Simulation summary

CuWSe₄ in #13
functional: r2SCAN
density of states within about 0.4 eV of the Fermi energy: 0.482 states/eV per atom

HfV2In4 in I4/mmm
functional: PBEsol
density of states within about 0.4 eV of the Fermi energy: 0.651 states/eV per atom